Calculated properties

HfSc2N3 (Immm) | HSE12s | density of electronic states g(E) within roughly 0.2 eV on either side of the Fermi level 0.154 states/eV per atom
RuYLa2Ca (P4/mmm), on the lattice of SrLa2YRu | TPSS | density of electronic states g(E) within roughly 0.2 eV on either side of the Fermi level 1.058 states/eV per atom